DFT results

LDA run on TaNb₇C₂N₂ (Pm) (remark: doubtful: it includes the strain energy of another functional's geometry) finished: E_mix (ref. Nb₄CN and Ta₄CN, both P21/m) = 0.528 meV per atom